Calculated properties

ordered In0.8Al0.2P (space group Imm2) / PET-OMat-S (machine-learned potential) / B0 63 GPa
Al5 As5 In1 P1 (space group Pmm2), at p = 8 GPa / HSE / calculated Eg 1.81 eV
Hg6 S5 Se1 (space group Pmm2) / HSE / calculated Eg 0.22 eV
Ca1 H6 Lu1 Na1 (space group P-6), at p = 10 GPa / PET-OMat-S (machine-learned potential) / lowest optical-branch frequency at the BZ center (negative for an imaginary mode) 88.97 cm⁻¹
V1 W2 (space group I4/mmm) / GGA-PBEsol / density of electronic states g(E) within roughly 0.2 eV on either side of the Fermi level 0.435 states/eV per atom / average vF 7.148 10⁵ m/s / unscreened plasma energy averaged over polarisation directions 7.005 eV / intraband plasma energy for polarisation parallel to the basal plane 7.088 eV / Drude plasma frequency for light polarized along c 6.837 eV / direction-averaged resistivity scaling figure of merit (ρ0λ) 8.594 10⁻¹⁶ Ω m²
Sb2S2Se (space group R-3m) / rVV10 (remark: doubtful: the gap is so narrow that the bands may be inverted) / CBM effective mass 0.16 m0
H6 Pd1 Rb2 (space group Fm-3m) / HSE03 / calculated Eg 4.27 eV
Al2 Mo3 Nb3 (space group R32) / mBEEF / V/N 15.9 Å³/atom